Simulation summary

## Cu (Fm-3m, no. 225), substitutional-interstitial Ag-B pair (Ag on the Cu site), 108-site cell, d$_{pair}$ = 2.93 Å, 3 host neighbors in common, CN(B–Cu) = 6
PBEsol on rescaled r²SCAN geometries results
remark: not checked against measurements; the lone B has another site of nearly the same energy
binding energy (positive if they attract): 0.100 eV

## Mo (Im-3m, no. 229), Al-P complex formed by replacing two Mo atoms with one Al and one P, 108-atom host supercell
PBEsol on rescaled r²SCAN geometries results
remark: the same calculation in r2SCAN missed its lab check on indium's pairs in Cu and Ag; may not be converged with the k-mesh
binding energy (of the most stable configuration found, positive if they attract): 0.031 eV

## Ir (Fm-3m, no. 225), substitutional-interstitial Mn-N pair (Mn on the Ir site), 108-site cell, d$_{pair}$ = 4.22 Å, 1 host neighbor in common, CN(N–Ir) = 4
PBEsol on rescaled r²SCAN geometries results
remark: not checked against measurements; the functionals find different magnetic states
binding energy (positive if they attract): 0.104 eV

## Ru (P6$_{3}$/mmc, no. 194), pair of an off-centre F in a vacant Ru site and a substitutional S on the Ru site, 2.59 Å pair in a 96-site cell, parent sites 2.71 Å apart, no host atom common to both first shells, F–Ru coordination number 3
r2SCAN meta-GGA results
remark: this method missed its lab check on indium's pairs in Cu and Ag; may include binding to the vacancy beside F; the interaction reaches far, so further shells and periodic images may matter
binding energy (positive if they attract): 1.086 eV